Relaxed structures from a DFT study of AlH3(N(CH3)3) adsorbed on Al-terminated γ-TiAl(110) precovered with 3.7 N(CH3)2 per nm²

They can include metastable forms and reference structures, such as a clean host or a free molecule. Learned potentials proposed many of the starting structures, and made any amorphous part.

A slab (Al49C13H42N6Ti36), relaxed in rev-vdW-DF2 with the first 48 atoms held:
146
Lattice="12.1905 0 0 -4.0635 11.2331 0 0 0 30" pbc="T T F"
Al 0 1.404 6
Al 4.064 1.404 6
Al 8.127 1.404 6
Al 0 4.212 6
Al 4.064 4.212 6
Al 8.127 4.212 6
Al 0 7.021 6
Al 4.064 7.021 6
Al 8.127 7.021 6
Al 0 9.829 6
Al 4.064 9.829 6
Al 8.127 9.829 6
Ti 2.032 0 7.404
Ti 6.095 0 7.404
Ti 10.159 0 7.404
Ti 2.032 2.808 7.404
Ti 6.095 2.808 7.404
Ti 10.159 2.808 7.404
Ti -2.032 5.617 7.404
Ti 2.032 5.617 7.404
Ti 6.095 5.617 7.404
Ti -2.032 8.425 7.404
Ti 2.032 8.425 7.404
Ti 6.095 8.425 7.404
Al 0 1.404 8.808
Al 4.064 1.404 8.808
Al 8.127 1.404 8.808
Al 0 4.212 8.808
Al 4.064 4.212 8.808
Al 8.127 4.212 8.808
Al 0 7.021 8.808
Al 4.064 7.021 8.808
Al 8.127 7.021 8.808
Al 0 9.829 8.808
Al 4.064 9.829 8.808
Al 8.127 9.829 8.808
Ti 2.032 0 10.212
Ti 6.095 0 10.212
Ti 10.159 0 10.212
Ti 2.032 2.808 10.212
Ti 6.095 2.808 10.212
Ti 10.159 2.808 10.212
Ti -2.032 5.617 10.212
Ti 2.032 5.617 10.212
Ti 6.095 5.617 10.212
Ti -2.032 8.425 10.212
Ti 2.032 8.425 10.212
Ti 6.095 8.425 10.212
Al 0.036 1.415 11.613
Al 4.024 1.436 11.618
Al -0.004 4.205 11.62
Al 4.066 4.228 11.646
Al 0.003 7.009 11.587
Al 4.066 7.04 11.62
Al 8.121 6.994 11.612
Al -0.018 9.827 11.579
Al 8.148 9.822 11.598
Al 8.129 1.378 11.679
Al 8.129 4.147 11.683
Al 4.059 9.882 11.655
Ti -2.025 8.396 12.886
Ti 2.025 0.002 13.034
Ti 5.905 0.042 13.002
Ti 2.007 2.828 13.04
Ti 10.142 5.532 13.025
Ti 2.015 5.655 12.997
Ti 2.006 8.471 13.025
Ti 6.1 8.468 12.953
Ti 10.39 0.013 13.072
Ti 10.244 2.738 13.122
Ti 6.003 2.792 13.134
Ti 6.158 5.562 13.082
H 1.886 4.287 14.248
Al -0.095 7.024 14.237
Al 4.143 7.048 14.267
Al -0.09 9.788 14.276
Al 8.092 1.384 14.419
Al 8.149 6.98 14.377
Al 4.071 9.816 14.376
Al 4.16 4.265 14.539
Al 8.211 9.741 14.479
Al -0.122 4.25 14.55
Al 8.175 4.163 14.723
Al 3.84 1.399 14.756
Al 0.398 1.351 14.895
Al 2.031 5.678 15.663
N 4.03 11.177 15.836
N 8.201 8.266 15.929
H 10.189 0.025 16.059
H 3.282 4.525 16.141
H 0.638 4.692 16.133
H -1.889 8.236 16.203
H 6.1 8.381 16.172
H 1.928 11.142 16.156
N 3.941 1.25 16.608
H 10.273 3.304 16.611
N 8.326 4.114 16.585
C 9.291 0.016 16.688
H -1.188 10.669 16.71
C 2.861 11.143 16.731
N 0.48 1.287 16.757
C -2.804 8.097 16.797
C 6.991 8.149 16.773
H 1.343 8.437 16.844
H 5.09 2.982 16.9
H 1.605 3.049 16.977
H 6.392 4.849 16.959
H 3.717 7.904 17.023
H 7.855 10.58 17.009
H 6.886 7.127 17.17
H 9.409 7.082 17.237
C 3.502 0.088 17.341
H 9.279 0.938 17.295
C 9.534 3.754 17.293
H 6.933 0.797 17.386
H 2.901 10.247 17.379
H 5.271 10.386 17.376
C 4.567 2.21 17.481
C 7.294 4.527 17.506
N 2.131 6.595 17.541
H 0.131 7.293 17.494
C 0.026 0.217 17.607
C 0.967 2.379 17.567
C 1.143 7.7 17.634
H -2.815 8.835 17.618
H 7.044 8.842 17.632
H 4.229 6.316 17.672
H 0.295 10.719 17.727
H 10.011 4.635 17.783
C 3.498 7.13 17.773
H 0.144 2.981 18.015
H 3.833 2.718 18.147
H 9.329 3.02 18.103
H 2.899 0.363 18.229
H 11.353 0.507 18.246
H 5.315 1.738 18.154
H 7.005 3.706 18.197
H 7.627 5.371 18.151
H -3.237 11.119 18.303
H 1.577 2 18.413
H 0.823 5.184 18.434
H 2.558 4.763 18.519
C 1.833 5.584 18.589
H 1.209 8.184 18.624
H 3.564 7.565 18.785
H 1.899 6.055 19.585

A slab (Al49C13H42N6Ti36), relaxed in rev-vdW-DF2 with the first 48 atoms held:
146
Lattice="12.1905 0 0 -4.0635 11.2331 0 0 0 30" pbc="T T F"
Al 0 1.404 6
Al 4.064 1.404 6
Al 8.127 1.404 6
Al 0 4.212 6
Al 4.064 4.212 6
Al 8.127 4.212 6
Al 0 7.021 6
Al 4.064 7.021 6
Al 8.127 7.021 6
Al 0 9.829 6
Al 4.064 9.829 6
Al 8.127 9.829 6
Ti 2.032 0 7.404
Ti 6.095 0 7.404
Ti 10.159 0 7.404
Ti 2.032 2.808 7.404
Ti 6.095 2.808 7.404
Ti 10.159 2.808 7.404
Ti -2.032 5.617 7.404
Ti 2.032 5.617 7.404
Ti 6.095 5.617 7.404
Ti -2.032 8.425 7.404
Ti 2.032 8.425 7.404
Ti 6.095 8.425 7.404
Al 0 1.404 8.808
Al 4.064 1.404 8.808
Al 8.127 1.404 8.808
Al 0 4.212 8.808
Al 4.064 4.212 8.808
Al 8.127 4.212 8.808
Al 0 7.021 8.808
Al 4.064 7.021 8.808
Al 8.127 7.021 8.808
Al 0 9.829 8.808
Al 4.064 9.829 8.808
Al 8.127 9.829 8.808
Ti 2.032 0 10.212
Ti 6.095 0 10.212
Ti 10.159 0 10.212
Ti 2.032 2.808 10.212
Ti 6.095 2.808 10.212
Ti 10.159 2.808 10.212
Ti -2.032 5.617 10.212
Ti 2.032 5.617 10.212
Ti 6.095 5.617 10.212
Ti -2.032 8.425 10.212
Ti 2.032 8.425 10.212
Ti 6.095 8.425 10.212
Al -0.02 1.392 11.6
Al 8.157 1.421 11.58
Al -0.01 4.227 11.614
Al 4.055 4.167 11.625
Al 8.15 4.263 11.625
Al 0.03 7.032 11.64
Al 4.027 6.985 11.614
Al 4.053 9.824 11.567
Al 8.114 9.781 11.617
Al 4.061 1.391 11.7
Al 8.13 7.036 11.668
Al 0.024 9.869 11.65
Ti 5.944 8.384 12.944
Ti 6.095 11.202 12.94
Ti 6.236 0.016 12.988
Ti 1.92 2.763 12.996
Ti 6.219 2.791 12.953
Ti 10.155 2.856 13.041
Ti 6.026 5.615 13.049
Ti -1.885 8.441 13.042
Ti -2.18 11.201 13.025
Ti 2.04 5.594 13.05
Ti -1.982 5.697 13.087
Ti 2.046 8.432 13.056
H 10.224 1.393 14.184
Al 0.037 4.197 14.301
Al 4.086 4.196 14.328
Al 8.08 4.264 14.309
Al 4.089 9.839 14.276
Al 8.008 7.023 14.45
Al 0.032 9.836 14.442
Al 8.086 9.809 14.37
Al 0.089 1.374 14.53
Al 8.038 1.373 14.458
Al 4.077 1.407 14.603
Al 3.973 6.988 14.709
Al 0.235 7.007 14.804
Al 10.099 2.645 15.714
N 4.186 2.97 15.905
N 7.995 8.489 15.867
N 0.056 11.129 15.976
H 8.841 1.435 16.06
H 11.419 1.531 16.14
H -2.113 8.286 16.117
H 6.225 2.466 16.193
H 5.898 8.603 16.216
H 2.166 11.122 16.249
H 2.106 3.022 16.314
H -2.05 11.168 16.253
N 4.009 7.163 16.571
H 2.53 8.647 16.562
C 5.446 3.073 16.674
H 5.822 4.106 16.719
H 0.931 4.865 16.73
N 0.251 6.85 16.68
C -3.013 8.394 16.733
C 6.842 8.768 16.747
C 3.052 3.315 16.794
C 1.247 11.085 16.852
C -1.13 11.221 16.854
H 3.024 4.396 16.983
H -1.568 5.333 17.036
H 5.669 5.943 16.991
H 8.855 5.155 17.099
H -0.388 8.793 17.103
H 6.878 9.814 17.108
C 3.318 8.252 17.218
H 2.938 0.932 17.415
C 0.875 5.754 17.378
H 9.094 7.516 17.4
H -2.923 9.287 17.373
C 4.831 6.436 17.508
H 4.001 9.098 17.484
H 1.255 10.161 17.45
H 5.306 0.697 17.557
C 9.793 4.89 17.608
C -0.077 7.885 17.627
H 6.881 8.107 17.627
H -1.137 10.41 17.599
H 5.292 2.716 17.708
H 7.798 3.165 17.73
N 9.899 3.405 17.653
H 1.908 5.991 17.701
H 3.142 2.805 17.769
H -0.189 3.322 17.953
H 4.268 5.66 18.073
H 2.843 7.931 18.168
C 8.679 2.872 18.312
H 0.309 5.486 18.297
H 5.265 7.108 18.273
H -0.902 7.583 18.313
H 0.78 8.149 18.279
H 8.728 1.777 18.359
C 11.083 2.991 18.45
H 11.097 1.897 18.529
H 9.784 5.292 18.636
H 8.6 3.289 19.331
H -1.161 3.44 19.456

A slab (Al49C13H42N6Ti36), relaxed in rev-vdW-DF2 with the first 48 atoms held:
146
Lattice="12.1905 0 0 -4.0635 11.2331 0 0 0 30" pbc="T T F"
Al 0 1.404 6
Al 4.064 1.404 6
Al 8.127 1.404 6
Al 0 4.212 6
Al 4.064 4.212 6
Al 8.127 4.212 6
Al 0 7.021 6
Al 4.064 7.021 6
Al 8.127 7.021 6
Al 0 9.829 6
Al 4.064 9.829 6
Al 8.127 9.829 6
Ti 2.032 0 7.404
Ti 6.095 0 7.404
Ti 10.159 0 7.404
Ti 2.032 2.808 7.404
Ti 6.095 2.808 7.404
Ti 10.159 2.808 7.404
Ti -2.032 5.617 7.404
Ti 2.032 5.617 7.404
Ti 6.095 5.617 7.404
Ti -2.032 8.425 7.404
Ti 2.032 8.425 7.404
Ti 6.095 8.425 7.404
Al 0 1.404 8.808
Al 4.064 1.404 8.808
Al 8.127 1.404 8.808
Al 0 4.212 8.808
Al 4.064 4.212 8.808
Al 8.127 4.212 8.808
Al 0 7.021 8.808
Al 4.064 7.021 8.808
Al 8.127 7.021 8.808
Al 0 9.829 8.808
Al 4.064 9.829 8.808
Al 8.127 9.829 8.808
Ti 2.032 0 10.212
Ti 6.095 0 10.212
Ti 10.159 0 10.212
Ti 2.032 2.808 10.212
Ti 6.095 2.808 10.212
Ti 10.159 2.808 10.212
Ti -2.032 5.617 10.212
Ti 2.032 5.617 10.212
Ti 6.095 5.617 10.212
Ti -2.032 8.425 10.212
Ti 2.032 8.425 10.212
Ti 6.095 8.425 10.212
Al 4.076 1.402 11.628
Al 0.008 4.191 11.63
Al 4.072 4.201 11.603
Al 0.007 7.011 11.598
Al 4.058 7.02 11.592
Al 8.122 7.004 11.647
Al 0.005 9.825 11.59
Al 4.059 9.848 11.587
Al 8.123 9.84 11.631
Al 0.003 1.405 11.673
Al 8.115 1.429 11.66
Al 8.116 4.21 11.659
Ti 6.067 8.445 12.944
Ti 6.089 0 13.027
Ti 2.088 2.782 13.014
Ti -1.987 5.574 12.995
Ti 2.051 5.608 13.017
Ti 6.021 5.6 12.982
Ti -2.026 8.413 12.962
Ti 2.046 8.427 12.964
Ti 2.084 0.008 13.054
Ti 10.124 0.05 13.066
Ti 6.043 2.818 13.117
Ti 10.134 2.813 13.139
H 2.25 4.216 14.23
Al 4.059 9.812 14.248
Al -0.04 7.016 14.268
Al 4.114 7.035 14.277
Al 0.013 9.772 14.256
Al 8.105 9.897 14.36
Al -0.113 4.202 14.509
Al 4.201 4.21 14.547
Al 8.095 4.205 14.481
Al 0.106 1.396 14.634
Al 8.087 7.113 14.679
Al 4.269 1.311 14.795
Al 7.877 1.371 14.809
Al 2.011 5.529 15.688
N 8.102 5.558 15.99
N 8.06 8.72 15.973
H 0.716 4.391 16.106
H 3.348 4.473 16.157
H -1.985 5.723 16.201
H 5.951 8.657 16.24
H 6.001 5.653 16.294
H -2.03 8.73 16.286
N 0.12 1.48 16.497
N 4.318 1.066 16.642
H -0.331 10.272 16.639
H 3.238 10.341 16.604
N 7.854 1.135 16.656
H 10.234 1.214 16.663
H 2.169 1.864 16.732
H 1.929 8.425 16.705
C 9.32 5.579 16.836
C -2.95 9.003 16.823
C 6.85 8.958 16.795
C 6.92 5.518 16.884
H 5.122 2.963 17.07
H 8.441 3.085 17.105
H 6.757 10.028 17.053
H -2.905 10.079 17.071
H -0.097 7.183 17.205
H 3.514 7.79 17.231
C 11.098 1.522 17.267
C 1.236 1.878 17.309
C -0.098 11.09 17.345
C 3.567 11.111 17.323
H 6.856 4.559 17.422
H 9.447 4.639 17.399
N 1.874 6.48 17.548
C 2.447 7.849 17.487
C 4.638 2.116 17.58
C 8.098 2.179 17.619
H 6.982 6.324 17.635
H 9.261 6.402 17.567
H 10.905 2.55 17.653
H 1.088 2.906 17.719
H 6.904 8.386 17.739
H -3.003 8.437 17.77
H 4.481 10.738 17.84
H 0.005 5.577 17.995
C 0.446 6.582 17.95
H 0.73 10.741 17.999
H -0.988 11.214 17.997
H 3.739 2.507 18.111
H 2.773 11.191 18.095
H 11.161 0.864 18.165
H 1.348 1.214 18.194
H 7.196 2.436 18.209
H 3.669 5.617 18.28
H 5.327 1.75 18.366
H 8.877 1.895 18.355
H 2.328 8.351 18.463
H 2.193 4.667 18.603
C 2.61 5.682 18.562
H 0.372 7.071 18.937
H 2.518 6.163 19.551

A slab (Al49C13H42N6Ti36), relaxed in rev-vdW-DF2 with the first 48 atoms held:
146
Lattice="12.1905 0 0 -4.0635 11.2331 0 0 0 30" pbc="T T F"
Al 0 1.404 6
Al 4.064 1.404 6
Al 8.127 1.404 6
Al 0 4.212 6
Al 4.064 4.212 6
Al 8.127 4.212 6
Al 0 7.021 6
Al 4.064 7.021 6
Al 8.127 7.021 6
Al 0 9.829 6
Al 4.064 9.829 6
Al 8.127 9.829 6
Ti 2.032 0 7.404
Ti 6.095 0 7.404
Ti 10.159 0 7.404
Ti 2.032 2.808 7.404
Ti 6.095 2.808 7.404
Ti 10.159 2.808 7.404
Ti -2.032 5.617 7.404
Ti 2.032 5.617 7.404
Ti 6.095 5.617 7.404
Ti -2.032 8.425 7.404
Ti 2.032 8.425 7.404
Ti 6.095 8.425 7.404
Al 0 1.404 8.808
Al 4.064 1.404 8.808
Al 8.127 1.404 8.808
Al 0 4.212 8.808
Al 4.064 4.212 8.808
Al 8.127 4.212 8.808
Al 0 7.021 8.808
Al 4.064 7.021 8.808
Al 8.127 7.021 8.808
Al 0 9.829 8.808
Al 4.064 9.829 8.808
Al 8.127 9.829 8.808
Ti 2.032 0 10.212
Ti 6.095 0 10.212
Ti 10.159 0 10.212
Ti 2.032 2.808 10.212
Ti 6.095 2.808 10.212
Ti 10.159 2.808 10.212
Ti -2.032 5.617 10.212
Ti 2.032 5.617 10.212
Ti 6.095 5.617 10.212
Ti -2.032 8.425 10.212
Ti 2.032 8.425 10.212
Ti 6.095 8.425 10.212
Al 0.004 1.405 11.565
Al 4.03 1.357 11.639
Al 4.045 4.205 11.632
Al 8.127 4.157 11.647
Al 0.019 4.259 11.591
Al 4.073 7.011 11.619
Al 8.115 6.984 11.637
Al 0.003 7.062 11.634
Al 4.102 9.842 11.636
Al 8.093 9.806 11.581
Al 8.154 1.441 11.652
Al 0.007 9.845 11.663
Ti -2.2 11.222 12.945
Ti 10.196 0.038 13.038
Ti 5.898 2.739 13.041
Ti 1.988 2.811 12.989
Ti 10.38 2.806 12.995
Ti 10.139 5.582 13.032
Ti 2.023 5.665 13.035
Ti -2.131 8.424 13.022
Ti 6.106 8.39 13.004
Ti 6.283 0.015 13.068
Ti 6.134 5.537 13.066
Ti 2.139 8.475 13.086
H 1.954 4.243 14.232
Al 4.155 6.974 14.292
Al -0.083 7.067 14.287
Al 8.062 9.809 14.287
Al 8.114 4.17 14.387
Al -0.017 9.785 14.361
Al 3.89 1.353 14.466
Al 8.235 1.453 14.454
Al 4.146 4.199 14.548
Al -0.131 4.279 14.511
Al 0.063 1.406 14.669
Al 8.098 6.971 14.65
Al 4.195 9.841 14.719
Al 1.985 5.55 15.707
N 8.142 2.869 15.917
N -0.072 11.104 15.866
H 6.085 0.079 16.005
H 6.047 2.604 16.124
H 0.615 4.488 16.108
H 3.286 4.423 16.171
H 10.242 2.84 16.273
H -2.152 10.923 16.296
N 0.094 1.327 16.526
N 8.262 6.963 16.506
H 5.529 7.909 16.461
H -2.166 8.099 16.495
N 4.558 9.776 16.556
H 6.66 11.161 16.586
C 6.915 2.865 16.745
C 1.167 11.096 16.659
C 9.31 3.058 16.811
C -1.185 10.883 16.811
H 1.661 2.68 16.92
H 6.528 5.849 16.909
H 7.777 0.384 17.124
H 0.524 7.878 17.072
H 2.975 8.051 17.108
C 5.481 8.806 17.097
H 1.332 10.107 17.127
H 6.732 3.847 17.201
H 9.354 4.093 17.193
C 9.285 7.698 17.205
H 6.522 9.181 17.167
C 11.45 0.411 17.257
H -1.076 9.902 17.306
C 0.853 2.139 17.435
C 7.378 6.31 17.438
H 5.182 0.619 17.463
H 2.9 0.422 17.596
H 7.008 2.13 17.562
N 1.846 6.321 17.63
H -0.27 6.361 17.587
C 4.159 10.721 17.573
H 9.235 2.373 17.673
H 3.917 6.67 17.751
C 0.564 7.046 17.79
H 8.869 8.553 17.788
H 7.983 10.853 17.769
H 0.2 2.886 17.943
H -2.374 7.051 17.938
C 2.983 7.239 17.851
H 7.897 5.52 18.024
H 10.88 0.93 18.057
H 5.19 8.5 18.122
H 1.306 1.53 18.246
H 6.971 7.023 18.187
H 5.013 11.058 18.19
H 3.414 10.293 18.283
H 1.04 4.582 18.533
H 2.826 4.649 18.49
C 1.911 5.236 18.642
H 0.477 7.441 18.817
H 2.931 7.665 18.869
H 1.917 5.68 19.651

A slab (Al49C13H42N6Ti36), relaxed in rev-vdW-DF2 with the first 48 atoms held:
146
Lattice="12.1905 0 0 -4.0635 11.2331 0 0 0 30" pbc="T T F"
Al 0 1.404 6
Al 4.064 1.404 6
Al 8.127 1.404 6
Al 0 4.212 6
Al 4.064 4.212 6
Al 8.127 4.212 6
Al 0 7.021 6
Al 4.064 7.021 6
Al 8.127 7.021 6
Al 0 9.829 6
Al 4.064 9.829 6
Al 8.127 9.829 6
Ti 2.032 0 7.404
Ti 6.095 0 7.404
Ti 10.159 0 7.404
Ti 2.032 2.808 7.404
Ti 6.095 2.808 7.404
Ti 10.159 2.808 7.404
Ti -2.032 5.617 7.404
Ti 2.032 5.617 7.404
Ti 6.095 5.617 7.404
Ti -2.032 8.425 7.404
Ti 2.032 8.425 7.404
Ti 6.095 8.425 7.404
Al 0 1.404 8.808
Al 4.064 1.404 8.808
Al 8.127 1.404 8.808
Al 0 4.212 8.808
Al 4.064 4.212 8.808
Al 8.127 4.212 8.808
Al 0 7.021 8.808
Al 4.064 7.021 8.808
Al 8.127 7.021 8.808
Al 0 9.829 8.808
Al 4.064 9.829 8.808
Al 8.127 9.829 8.808
Ti 2.032 0 10.212
Ti 6.095 0 10.212
Ti 10.159 0 10.212
Ti 2.032 2.808 10.212
Ti 6.095 2.808 10.212
Ti 10.159 2.808 10.212
Ti -2.032 5.617 10.212
Ti 2.032 5.617 10.212
Ti 6.095 5.617 10.212
Ti -2.032 8.425 10.212
Ti 2.032 8.425 10.212
Ti 6.095 8.425 10.212
Al 0.035 1.415 11.613
Al 4.024 1.435 11.618
Al -0.004 4.205 11.62
Al 4.066 4.227 11.646
Al 0.003 7.009 11.587
Al 4.066 7.04 11.62
Al 8.12 6.993 11.612
Al -0.018 9.826 11.579
Al 8.148 9.822 11.598
Al 8.128 1.378 11.679
Al 8.129 4.147 11.683
Al 4.059 9.882 11.655
Ti -2.025 8.395 12.887
Ti 2.025 0.001 13.035
Ti 5.904 0.042 13.002
Ti 2.008 2.828 13.04
Ti 10.141 5.532 13.026
Ti 2.015 5.655 12.997
Ti 2.006 8.471 13.025
Ti 6.101 8.468 12.953
Ti 10.39 0.013 13.072
Ti 10.244 2.738 13.122
Ti 6.002 2.792 13.134
Ti 6.158 5.562 13.082
H 1.889 4.287 14.248
Al -0.095 7.024 14.237
Al 4.144 7.049 14.267
Al -0.09 9.787 14.276
Al 8.092 1.383 14.419
Al 8.149 6.98 14.377
Al 4.072 9.816 14.376
Al 4.161 4.264 14.539
Al 8.211 9.741 14.48
Al -0.121 4.25 14.55
Al 8.175 4.163 14.723
Al 3.84 1.399 14.756
Al 0.399 1.35 14.895
Al 2.032 5.679 15.663
N 4.029 11.176 15.836
N 8.201 8.266 15.929
H 10.188 0.027 16.061
H 3.284 4.526 16.141
H 0.638 4.693 16.133
H -1.889 8.236 16.203
H 6.1 8.382 16.172
H 1.927 11.14 16.155
N 3.939 1.249 16.609
H 10.271 3.303 16.611
N 8.324 4.113 16.584
C 9.289 0.017 16.689
H -1.189 10.668 16.709
C 2.86 11.142 16.73
N 0.479 1.287 16.758
C -2.804 8.097 16.797
C 6.99 8.149 16.773
H 1.331 8.434 16.848
H 5.088 2.982 16.902
H 1.604 3.048 16.979
H 6.39 4.848 16.958
H 3.708 7.915 17.02
H 7.853 10.58 17.01
H 6.886 7.126 17.17
H 9.408 7.082 17.238
C 3.5 0.087 17.341
H 9.276 0.937 17.297
C 9.532 3.753 17.293
H 6.93 0.797 17.385
H 2.9 10.247 17.38
H 5.27 10.385 17.376
C 4.565 2.209 17.482
C 7.292 4.526 17.505
N 2.132 6.596 17.541
H 0.127 7.282 17.498
C 0.025 0.217 17.608
C 0.966 2.379 17.568
C 1.137 7.694 17.637
H -2.815 8.835 17.619
H 7.043 8.842 17.632
H 4.232 6.33 17.668
H 0.293 10.718 17.728
H 10.009 4.634 17.783
C 3.495 7.139 17.77
H 0.142 2.981 18.016
H 3.831 2.716 18.148
H 9.327 3.019 18.103
H 2.897 0.363 18.229
H 11.351 0.508 18.245
H 5.313 1.737 18.155
H 7.002 3.705 18.196
H 7.624 5.37 18.151
H -3.239 11.119 18.304
H 1.575 2 18.415
H 0.834 5.177 18.437
H 2.572 4.766 18.517
C 1.842 5.583 18.59
H 1.201 8.178 18.628
H 3.56 7.575 18.782
H 1.908 6.053 19.585

A slab (Al49C13H42N6Ti36), relaxed in rev-vdW-DF2 with the first 48 atoms held:
146
Lattice="12.1905 0 0 -4.0635 11.2331 0 0 0 30" pbc="T T F"
Al 0 1.404 6
Al 4.064 1.404 6
Al 8.127 1.404 6
Al 0 4.212 6
Al 4.064 4.212 6
Al 8.127 4.212 6
Al 0 7.021 6
Al 4.064 7.021 6
Al 8.127 7.021 6
Al 0 9.829 6
Al 4.064 9.829 6
Al 8.127 9.829 6
Ti 2.032 0 7.404
Ti 6.095 0 7.404
Ti 10.159 0 7.404
Ti 2.032 2.808 7.404
Ti 6.095 2.808 7.404
Ti 10.159 2.808 7.404
Ti -2.032 5.617 7.404
Ti 2.032 5.617 7.404
Ti 6.095 5.617 7.404
Ti -2.032 8.425 7.404
Ti 2.032 8.425 7.404
Ti 6.095 8.425 7.404
Al 0 1.404 8.808
Al 4.064 1.404 8.808
Al 8.127 1.404 8.808
Al 0 4.212 8.808
Al 4.064 4.212 8.808
Al 8.127 4.212 8.808
Al 0 7.021 8.808
Al 4.064 7.021 8.808
Al 8.127 7.021 8.808
Al 0 9.829 8.808
Al 4.064 9.829 8.808
Al 8.127 9.829 8.808
Ti 2.032 0 10.212
Ti 6.095 0 10.212
Ti 10.159 0 10.212
Ti 2.032 2.808 10.212
Ti 6.095 2.808 10.212
Ti 10.159 2.808 10.212
Ti -2.032 5.617 10.212
Ti 2.032 5.617 10.212
Ti 6.095 5.617 10.212
Ti -2.032 8.425 10.212
Ti 2.032 8.425 10.212
Ti 6.095 8.425 10.212
Al -0.021 1.369 11.637
Al 4.082 1.395 11.642
Al 8.125 1.425 11.596
Al -0.001 4.212 11.617
Al 4.044 4.189 11.623
Al 8.146 4.235 11.623
Al 4.066 7 11.594
Al 8.108 7.032 11.64
Al 0.02 7.055 11.636
Al 4.064 9.83 11.593
Al 0.025 9.817 11.653
Al 8.102 9.841 11.654
Ti 1.962 2.764 12.961
Ti 6.156 2.824 12.954
Ti 10.159 2.809 13.048
Ti 2.032 5.614 13.042
Ti 6.036 5.603 12.954
Ti -1.965 5.658 12.962
Ti -2.134 8.449 13.01
Ti 2.164 8.442 12.979
Ti -1.927 11.209 13.013
Ti 5.962 11.217 12.984
Ti 6.124 0 13.067
Ti 6.065 8.427 13.068
Al 8.113 1.457 14.32
Al 0.001 4.212 14.346
Al 4.074 6.969 14.316
Al 0.007 1.404 14.422
Al 4.083 4.199 14.422
Al 8.104 4.23 14.424
Al 0 7.014 14.411
Al 4.05 1.402 14.475
Al 8.14 7.021 14.467
Al 0.099 9.814 14.491
Al 8.029 9.845 14.497
Al 4.058 9.83 14.696
N 12.127 0.077 15.932
N 4.055 2.836 15.924
N 8.131 5.597 15.934
N 0.067 8.338 15.916
H 10.02 0.208 16.182
H 6.159 2.792 16.238
H 1.946 2.908 16.189
H -1.953 5.521 16.204
H 6.029 5.671 16.241
H 2.171 8.194 16.17
H -2.033 8.418 16.238
H -2.027 11.207 16.272
N 4.057 9.83 16.554
H 7.071 0.409 16.738
H 5.084 8.007 16.735
C 1.097 0.023 16.841
C 10.932 0.231 16.787
C 5.228 2.751 16.822
C 2.862 2.974 16.791
C 9.319 5.457 16.802
C 6.958 5.695 16.828
C 1.26 8.199 16.777
C -1.099 8.39 16.818
H 10.977 1.189 17.339
H 2.872 3.955 17.304
H 9.306 4.479 17.32
H 5.206 1.804 17.39
H 6.991 6.641 17.401
H 1.207 7.254 17.352
C 4.61 8.777 17.366
C 3.499 10.883 17.367
H 1.116 0.91 17.497
H 5.216 3.584 17.545
H 6.954 4.861 17.55
H -1.109 7.503 17.476
H 1.319 9.043 17.485
H -1.036 9.292 17.45
H -3.04 10.365 17.489
H 6.82 10.644 17.525
H 2.855 2.184 17.559
H 9.326 6.25 17.57
H 8.337 0.162 17.984
H 3.835 8.279 17.994
H 5.387 9.15 18.07
H 2.735 10.507 18.081
H -0.172 11.134 18.458
H -2.046 9.318 19.48
H 0.268 8.663 19.603
Al 3.915 0.427 19.98
H 2.712 1.408 20.413
H 5.363 0.693 20.63
C -2.054 9.527 20.557
C 0.276 8.866 20.681
H -2.762 10.342 20.756
H 1.281 9.196 20.974
N -0.697 9.943 20.985
H -2.369 8.621 21.102
H 0.015 7.945 21.23
C -0.698 10.223 22.439
H -1.409 11.032 22.649
H 0.307 10.541 22.744
H -0.988 9.321 23.004
